Computed values

BaSr2Ag6 (P6/mmm) was studied in r²SCAN, where its small-sphere absorption in water over the 400–700 nm range equals 33 μm²/μm³ and its small-sphere absorption in water over the 700–1350 nm range equals 8.4 μm²/μm³.